Formula & Space group & System & Method & Ionization energy [eV] \\
\hline
ordered InSe$_{0.5}$S$_{0.5}$ & #31 & (1 1 0) face, film thickness 11.4 Å & vdW-DF3-opt1 & 5.76 \\